DFT results

crystal & symmetry & case & functional & remark & result \\
\hline
a 2-atom Ni cluster on hydroxylated monoclinic HfO2(-111), with 2.3 terminal OH and 2.3 bridging OH per nm² & - & lowest form found, unreacted with the surface & rev-vdW-DF2 & the same calculation in r2SCAN+rVV10 missed its lab check; the program warned about an electronic state; a cluster changed between flat and heaped in this method; the heaped form may be barely stable, or a saddle & binding energy per atom relative to free atoms (positive = bound) 2.74 eV \\
TiSi$_2$ (titanium disilicide) & Cmcm & vacancy-mediated migration of niobium, on the Ti site, paired with a V_Ti, axes a < c < b & r2SCAN & not checked against measurements; an upper bound; activation energies built on it missed their lab check & diffusion barrier along [100] 5.53 eV; in-plane (010) migration barrier, upper bound 5.90 eV; upper bound on the 3D migration barrier 7.33 eV; peak energy of the highest impurity–vacancy exchange step, measured from the most strongly bound impurity–vacancy pair 4.72 eV \\